Relaxed structures from a DFT study of Au on Ga's site at the perfect screw dislocation in GaAs (F-43m)

They can include metastable forms and reference structures, such as a clean host or a free molecule. Learned potentials proposed many of the starting structures, and made any amorphous part.

The defect in the dipole's cell (As288AuGa287), relaxed in r2SCAN:
576
Lattice="21.2493 -19.6576 2.0034 20.655 19.6576 -2.0062 0 0 16.0337" pbc="T T T"
Ga 30.107 10.231 -0.96
As 13.843 9.348 -0.757
Ga 13.839 6.893 -0.683
As 27.775 9.465 -0.749
As 25.465 6.18 -0.563
Ga 16.158 10.177 -0.602
Ga 23.126 10.26 -0.566
As 16.16 12.632 -0.567
Ga 25.432 13.559 -0.587
As 18.511 6.123 -0.511
Ga 20.822 6.963 -0.491
As 20.812 9.419 -0.532
As 23.117 12.717 -0.504
Ga 18.469 13.472 -0.474
Ga 18.539 3.67 -0.366
As 18.449 15.925 -0.323
Ga 20.747 16.784 -0.29
Ga 40.744 0.401 0.03
As 20.669 19.233 -0.02
Ga 5.792 0.486 0.118
Ga 30.007 0.56 0.246
As 25.706 -3.655 0.371
Ga 14.123 -2.956 0.384
Ga 28.022 -2.804 0.45
As 5.689 2.926 0.391
Ga 35.916 3.561 0.498
Ga 8.004 3.701 0.622
As 11.854 -3.883 0.699
As 8.01 6.168 0.732
As 30.415 -6.922 0.82
Ga 11.812 -6.299 0.782
As 33.58 2.716 0.763
Ga 31.285 6.955 0.926
As 10.338 9.412 0.971
As 31.29 9.414 0.996
As 9.46 -6.97 1.129
Ga 10.331 6.949 1.056
Ga 32.72 -6.097 1.166
As 32.711 -3.593 1.239
As 28.937 6.261 1.227
Ga 12.666 10.194 1.191
As 12.726 2.785 1.328
Ga 28.94 3.841 1.304
Ga 26.616 10.281 1.298
As 15.017 6.092 1.366
Ga 24.302 6.998 1.449
As 17.327 9.378 1.418
As 24.297 9.454 1.422
As 26.617 12.743 1.37
Ga 14.976 13.482 1.403
Ga 7.043 -2.766 1.534
Ga 35.04 -2.843 1.526
Ga 15.03 3.634 1.515
As 21.991 6.154 1.521
Ga 17.332 6.921 1.47
Ga 19.64 10.215 1.473
As 19.63 12.67 1.525
Ga 21.939 13.514 1.525
As 4.742 -3.638 1.592
As 26.657 2.909 1.575
As 10.712 -0.568 1.663
As 19.709 2.849 1.674
Ga 22.011 3.699 1.659
As 21.905 15.967 1.687
As 35.034 -0.367 1.908
Ga 12.946 0.369 1.917
Ga 26.618 0.441 1.885
As 17.502 -0.454 2.019
As 24.347 -0.395 1.969
Ga 2.289 0.44 2.013
Ga 19.795 0.402 1.961
As 6.958 -0.331 2.102
Ga 37.336 0.401 2.067
As 20.005 -16.809 2.311
Ga 22.308 -15.952 2.318
As 22.2 -3.693 2.279
Ga 17.571 -2.905 2.272
Ga 24.503 -2.835 2.311
As 19.921 -6.994 2.443
Ga 22.232 -6.146 2.441
As 15.271 -3.753 2.406
As 37.191 2.834 2.426
Ga 4.534 3.733 2.413
As 22.284 -13.498 2.453
Ga 17.609 -12.763 2.51
Ga 24.596 -12.659 2.521
As 24.595 -10.201 2.547
Ga 19.928 -9.452 2.497
Ga 15.28 -6.207 2.545
As 15.287 -13.613 2.622
As 17.612 -10.299 2.553
As 26.916 -6.899 2.595
As 29.278 -3.616 2.589
Ga 10.613 -2.914 2.618
Ga 26.909 -9.355 2.674
As 9.175 3.015 2.724
Ga 12.965 -9.478 2.773
As 12.97 -7.028 2.782
Ga 29.246 -6.085 2.768
Ga 32.438 3.687 2.813
Ga 30.047 0.608 2.863
As 32.463 6.14 2.88
Ga 9.076 0.61 3.072
As 11.522 6.113 3.129
Ga 30.111 10.251 3.053
As 33.918 -7.006 3.169
Ga 8.29 -6.099 3.197
Ga 11.524 3.644 3.227
As 13.83 9.388 3.249
Ga 31.581 -2.886 3.318
As 30.106 3.011 3.263
Ga 13.84 6.924 3.324
Ga 27.778 7.017 3.284
As 27.782 9.471 3.278
As 8.316 -3.628 3.37
As 25.465 6.189 3.448
Ga 16.149 10.201 3.395
Ga 23.123 10.252 3.443
As 16.142 12.663 3.423
Ga 25.429 13.55 3.414
As 36.219 -3.706 3.532
As 18.505 6.109 3.496
Ga 20.816 6.955 3.515
As 20.81 9.411 3.475
As 23.116 12.708 3.503
Ga 18.459 13.483 3.534
As 16.216 2.81 3.579
Ga 18.528 3.654 3.642
Ga 25.483 3.735 3.562
Ga 38.534 -2.901 3.697
Ga 3.548 -2.832 3.656
As 23.181 2.888 3.682
As 18.433 15.937 3.689
Ga 20.734 16.791 3.724
As 27.926 -0.326 3.861
As 38.513 -0.456 4.003
As 3.389 -0.393 4.001
As 20.959 -0.424 3.988
Ga 16.264 0.371 3.962
Ga 23.236 0.439 3.954
Ga 33.934 0.42 4.037
Ga 40.789 0.409 4.03
As 20.659 19.239 4.021
As 13.936 -0.483 4.069
Ga 5.655 0.441 4.083
As 23.481 -16.769 4.298
Ga 18.84 -15.982 4.349
As 18.739 -3.728 4.29
Ga 21.039 -2.873 4.255
As 31.7 -0.547 4.267
Ga 18.763 -6.181 4.441
As 25.697 -3.635 4.377
Ga 14.079 -2.927 4.391
Ga 27.999 -2.76 4.424
As 5.709 2.909 4.401
As 18.807 -13.531 4.491
As 25.762 -13.471 4.531
Ga 21.119 -12.69 4.467
As 21.108 -10.236 4.503
Ga 23.423 -9.395 4.534
As 16.454 -7.023 4.534
As 23.414 -6.938 4.47
Ga 35.985 3.643 4.49
Ga 16.457 -9.477 4.574
Ga 25.73 -6.093 4.554
Ga 14.139 -12.759 4.669
Ga 28.076 -12.65 4.698
As 14.145 -10.307 4.728
As 28.078 -10.198 4.7
As 11.746 -3.662 4.685
As 33.673 2.813 4.688
Ga 7.997 3.835 4.683
As 30.414 -6.962 4.836
Ga 11.76 -6.147 4.783
As 7.987 6.257 4.756
Ga 30.404 -9.416 4.925
Ga 31.272 6.958 4.941
As 10.338 9.414 4.983
As 31.284 9.415 5.007
As 9.452 -6.943 5.146
Ga 10.333 6.957 5.064
Ga 32.765 -6.284 5.176
As 32.81 -3.868 5.242
As 28.955 6.169 5.247
Ga 12.665 10.185 5.237
Ga 26.604 10.292 5.306
As 12.718 2.735 5.366
Ga 28.942 3.702 5.352
As 15.01 6.075 5.368
As 17.323 9.375 5.411
As 24.292 9.449 5.433
As 26.601 12.743 5.383
Ga 14.982 13.448 5.432
Ga 7.062 -2.809 5.51
Ga 15.026 3.61 5.53
As 21.985 6.156 5.529
Ga 17.326 6.915 5.471
Ga 24.296 6.993 5.46
Ga 19.638 10.214 5.477
As 19.632 12.671 5.526
Ga 21.944 13.517 5.53
As 4.748 -3.655 5.593
Ga 35.077 -2.939 5.567
As 26.631 2.925 5.584
Ga 9.038 0.556 5.679
As 19.708 2.85 5.679
Ga 22.01 3.702 5.663
As 21.915 15.973 5.688
Ga 26.736 0.483 5.837
As 35.148 -0.492 5.925
Ga 19.779 0.4 5.938
As 17.497 -0.462 5.966
As 6.831 -0.388 6.035
As 24.433 -0.379 5.97
Ga 37.389 0.383 6.045
Ga 12.85 0.329 6.132
Ga 2.292 0.441 6.068
As 20.016 -16.802 6.316
Ga 22.316 -15.955 6.324
As 22.211 -3.681 6.295
Ga 17.562 -2.909 6.267
Ga 24.513 -2.821 6.326
As 15.264 -3.761 6.386
As 37.198 2.815 6.418
Ga 4.532 3.731 6.397
As 22.29 -13.5 6.46
Ga 17.632 -12.729 6.52
Ga 24.6 -12.66 6.531
Ga 19.939 -9.435 6.509
As 19.929 -6.98 6.457
Ga 15.278 -6.215 6.54
Ga 22.241 -6.136 6.453
As 15.318 -13.559 6.635
As 17.625 -10.273 6.567
As 24.591 -10.206 6.554
As 26.902 -6.925 6.598
As 29.224 -3.649 6.564
Ga 12.96 -9.48 6.749
Ga 26.909 -9.383 6.676
As 12.961 -7.026 6.73
As 9.167 2.87 6.657
Ga 29.222 -6.106 6.765
Ga 10.611 -3.014 6.833
Ga 32.432 3.65 6.819
As 31.652 -0.574 6.872
As 32.457 6.114 6.877
Ga 31.562 -3.003 7.123
As 10.695 -0.589 7.088
As 11.505 6.102 7.133
Ga 30.104 10.239 7.066
As 33.915 -7.021 7.244
Ga 8.269 -6.107 7.22
Ga 11.478 3.64 7.203
As 30.115 2.887 7.331
Ga 13.837 6.888 7.332
Ga 27.769 7.023 7.257
As 13.842 9.341 7.257
As 27.774 9.469 7.27
As 8.273 -3.649 7.41
Ga 16.158 10.167 7.404
As 16.161 12.618 7.43
Ga 25.432 13.558 7.431
As 18.508 6.125 7.504
As 25.463 6.182 7.455
Ga 20.82 6.963 7.526
As 20.811 9.419 7.484
Ga 23.125 10.26 7.451
As 23.117 12.716 7.513
Ga 18.465 13.47 7.54
As 36.22 -3.757 7.578
As 16.239 2.817 7.595
Ga 18.538 3.671 7.649
Ga 25.477 3.727 7.598
Ga 38.518 -2.908 7.719
Ga 3.563 -2.825 7.658
As 23.172 2.888 7.689
As 18.443 15.925 7.691
Ga 20.74 16.783 7.727
As 27.774 -0.39 7.934
Ga 33.802 0.333 7.852
Ga 23.225 0.438 7.927
As 38.457 -0.464 8.04
As 3.486 -0.383 8.025
As 20.93 -0.42 7.982
Ga 16.427 0.38 7.966
As 20.645 19.23 8.013
As 14.187 -0.504 8.056
Ga 40.735 0.402 8.058
Ga 5.79 0.483 8.142
As 23.477 -16.766 8.314
As 18.723 -3.721 8.297
Ga 21.025 -2.868 8.26
Ga 29.979 0.567 8.27
Ga 18.841 -15.987 8.357
Ga 18.753 -6.176 8.45
As 25.697 -3.656 8.389
Ga 14.124 -2.955 8.401
As 5.685 2.922 8.412
As 18.81 -13.536 8.497
As 25.764 -13.471 8.544
Ga 21.12 -12.695 8.473
As 21.109 -10.241 8.511
Ga 23.421 -9.402 8.544
As 16.442 -7.014 8.545
As 23.411 -6.947 8.481
Ga 28.009 -2.81 8.463
Ga 35.975 3.605 8.477
Ga 16.448 -9.471 8.585
Ga 25.724 -6.11 8.562
Ga 8.001 3.696 8.642
Ga 14.129 -12.744 8.677
Ga 28.071 -12.631 8.743
As 14.126 -10.282 8.737
As 28.075 -10.182 8.726
As 11.855 -3.882 8.717
As 33.667 2.73 8.653
As 30.402 -6.948 8.838
Ga 11.813 -6.297 8.801
As 8.006 6.162 8.751
Ga 30.408 -9.411 8.937
Ga 31.287 6.952 8.948
As 10.332 9.399 8.991
As 31.292 9.411 9.017
Ga 10.327 6.939 9.075
As 9.46 -6.965 9.15
Ga 32.712 -6.153 9.19
As 28.937 6.259 9.241
Ga 12.663 10.169 9.213
As 32.701 -3.671 9.262
As 12.725 2.785 9.346
Ga 28.947 3.839 9.311
Ga 26.615 10.281 9.317
As 15.016 6.092 9.384
As 17.324 9.377 9.433
As 24.296 9.454 9.44
As 26.617 12.742 9.388
Ga 14.987 13.414 9.417
Ga 15.029 3.634 9.533
As 21.989 6.155 9.538
Ga 17.331 6.921 9.485
Ga 24.301 6.998 9.467
Ga 19.638 10.214 9.489
As 19.628 12.669 9.54
Ga 21.937 13.513 9.541
As 4.743 -3.64 9.609
Ga 35.031 -2.931 9.57
Ga 7.044 -2.768 9.553
As 26.66 2.907 9.589
As 10.713 -0.568 9.682
As 19.707 2.851 9.691
Ga 22.009 3.699 9.677
As 21.903 15.965 9.701
As 34.892 -0.493 9.913
Ga 12.947 0.369 9.935
Ga 26.6 0.437 9.89
As 17.502 -0.453 10.037
As 24.334 -0.397 9.984
Ga 2.272 0.438 10.04
Ga 19.794 0.403 9.979
Ga 37.21 0.367 10.038
As 6.962 -0.333 10.122
As 20.006 -16.807 10.329
Ga 22.309 -15.953 10.338
As 22.197 -3.692 10.297
Ga 17.571 -2.904 10.29
Ga 24.498 -2.836 10.329
As 15.271 -3.753 10.423
As 37.16 2.806 10.433
Ga 4.528 3.729 10.434
As 22.282 -13.5 10.471
Ga 17.623 -12.746 10.524
Ga 24.593 -12.662 10.539
Ga 19.933 -9.446 10.515
As 19.923 -6.99 10.461
Ga 22.233 -6.145 10.459
As 15.307 -13.587 10.629
As 17.619 -10.288 10.57
As 24.591 -10.205 10.564
As 26.905 -6.908 10.612
Ga 15.281 -6.207 10.563
As 29.256 -3.636 10.6
Ga 10.614 -2.914 10.637
Ga 26.903 -9.362 10.691
As 9.175 3.014 10.742
Ga 12.966 -9.478 10.793
As 12.971 -7.029 10.801
Ga 29.234 -6.103 10.782
Ga 30.003 0.619 10.849
Ga 32.478 3.619 10.803
As 32.476 6.089 10.878
Ga 9.079 0.609 11.091
As 11.522 6.11 11.148
Ga 30.114 10.242 11.073
As 33.915 -7.039 11.194
Ga 8.29 -6.099 11.218
Ga 11.524 3.642 11.246
Ga 31.561 -2.942 11.317
As 30.121 3.008 11.267
Ga 13.84 6.92 11.346
Ga 27.779 7.012 11.3
As 13.831 9.381 11.273
As 27.782 9.467 11.295
As 8.317 -3.629 11.389
Ga 16.153 10.187 11.42
Ga 25.428 13.549 11.431
As 36.241 -3.801 11.528
As 18.503 6.112 11.514
As 25.465 6.187 11.465
Ga 20.815 6.956 11.532
As 20.808 9.411 11.492
Ga 23.122 10.252 11.46
As 16.146 12.642 11.452
As 23.115 12.708 11.519
As 16.216 2.81 11.597
Ga 25.484 3.732 11.576
Ga 18.458 13.479 11.55
Ga 38.522 -2.915 11.713
Ga 3.547 -2.834 11.672
As 23.181 2.888 11.698
Ga 18.527 3.656 11.66
As 18.432 15.934 11.702
Ga 20.732 16.788 11.739
As 27.905 -0.33 11.867
As 38.408 -0.468 12.003
As 3.389 -0.395 12.017
As 20.958 -0.424 12.007
Ga 16.264 0.371 11.981
Ga 23.235 0.439 11.973
Ga 40.715 0.396 12.048
As 20.642 19.237 12.019
As 13.936 -0.483 12.087
Ga 33.879 0.331 12.08
Ga 5.656 0.441 12.099
As 31.631 -0.587 12.204
As 23.472 -16.772 12.321
As 18.738 -3.729 12.309
Ga 21.038 -2.874 12.274
Ga 18.816 -16.004 12.366
As 25.695 -3.636 12.393
Ga 14.079 -2.928 12.409
Ga 27.998 -2.761 12.442
As 5.709 2.909 12.419
As 18.796 -13.547 12.507
Ga 21.109 -12.7 12.485
As 21.104 -10.243 12.521
As 23.412 -6.942 12.488
Ga 18.761 -6.183 12.459
Ga 35.965 3.611 12.508
As 25.756 -13.475 12.55
Ga 16.456 -9.481 12.593
Ga 23.419 -9.399 12.552
As 16.453 -7.026 12.552
Ga 25.727 -6.094 12.573
Ga 14.143 -12.771 12.682
Ga 28.07 -12.656 12.717
As 14.145 -10.318 12.745
As 28.071 -10.204 12.718
As 11.746 -3.665 12.703
As 33.668 2.747 12.71
Ga 7.997 3.835 12.7
Ga 11.76 -6.15 12.801
As 7.987 6.257 12.773
Ga 30.396 -9.428 12.943
As 30.401 -6.976 12.851
Ga 31.287 6.919 12.951
As 10.338 9.417 13.001
As 31.29 9.386 13.02
Ga 10.334 6.958 13.082
As 9.453 -6.95 13.166
Ga 32.75 -6.31 13.192
As 32.789 -3.901 13.254
As 28.959 6.16 13.26
Ga 12.664 10.189 13.258
Ga 26.603 10.29 13.322
As 12.719 2.735 13.384
Ga 28.948 3.695 13.365
As 15.011 6.075 13.389
As 17.324 9.375 13.439
As 24.292 9.448 13.449
As 26.601 12.741 13.399
Ga 35.088 -3.07 13.541
Ga 7.063 -2.809 13.526
Ga 15.027 3.609 13.549
As 21.985 6.155 13.546
Ga 17.327 6.916 13.494
Ga 24.296 6.991 13.476
Ga 19.639 10.214 13.495
As 19.633 12.672 13.544
Ga 14.986 13.436 13.463
Ga 21.944 13.518 13.546
As 4.749 -3.655 13.608
As 26.634 2.921 13.598
Ga 9.042 0.557 13.696
As 19.708 2.849 13.696
Ga 22.011 3.702 13.68
As 21.916 15.974 13.703
As 35.08 -0.676 13.941
Ga 26.741 0.481 13.857
As 17.498 -0.463 13.984
As 6.834 -0.388 14.049
As 24.436 -0.381 13.99
Ga 19.78 0.4 13.957
Ga 12.85 0.329 14.15
Ga 37.298 0.333 14.1
Ga 2.281 0.44 14.074
As 19.986 -16.815 14.339
Ga 22.295 -15.965 14.345
As 22.211 -3.684 14.313
Ga 17.561 -2.911 14.285
Ga 24.515 -2.824 14.345
As 15.263 -3.764 14.404
Ga 4.531 3.733 14.412
As 22.28 -13.508 14.479
Ga 17.62 -12.745 14.538
Ga 24.594 -12.662 14.549
Ga 19.933 -9.443 14.527
As 19.927 -6.986 14.474
Ga 22.239 -6.14 14.471
As 37.141 2.776 14.457
As 17.62 -10.286 14.585
As 24.591 -10.205 14.572
As 26.911 -6.914 14.615
Ga 15.277 -6.219 14.557
As 29.247 -3.617 14.577
As 15.308 -13.585 14.653
Ga 26.911 -9.376 14.694
As 12.96 -7.034 14.748
As 31.654 -0.485 14.733
As 9.17 2.871 14.674
Ga 12.96 -9.491 14.766
Ga 29.235 -6.084 14.78
Ga 10.611 -3.016 14.849
Ga 32.43 3.592 14.872
As 32.461 6.077 14.902
Ga 31.596 -2.914 15.116
As 10.697 -0.59 15.104
Ga 8.269 -6.107 15.235
Ga 11.48 3.642 15.22
As 11.508 6.105 15.15
As 33.913 -7.014 15.265
Ga 27.772 7.018 15.273
As 8.273 -3.65 15.427
As 30.1 2.886 15.359
As 36.224 -3.769 15.603
As 16.24 2.816 15.612
Ga 25.479 3.725 15.613
Ga 38.523 -2.917 15.738
Ga 3.564 -2.824 15.673
As 23.174 2.887 15.705
Au 33.809 0.321 15.873
Ga 23.231 0.436 15.948
As 3.489 -0.38 16.028
As 20.934 -0.421 16
As 27.788 -0.388 15.958
Ga 16.427 0.38 15.983
As 14.187 -0.506 16.073
As 38.468 -0.47 16.056
As 23.473 -16.767 16.328
As 18.723 -3.723 16.314
Ga 21.025 -2.87 16.277
Ga 18.799 -16.016 16.385
As 18.792 -13.558 16.516
Ga 21.105 -12.708 16.491
As 21.103 -10.251 16.528
As 23.412 -6.95 16.497
Ga 18.751 -6.179 16.466
As 25.766 -13.468 16.56
Ga 16.444 -9.479 16.602
Ga 23.417 -9.405 16.561
As 16.44 -7.02 16.562
Ga 25.727 -6.108 16.579
Ga 14.123 -12.762 16.697
As 28.082 -10.171 16.743
Ga 28.074 -12.623 16.759
As 14.123 -10.295 16.755
Ga 30.416 -9.392 16.952
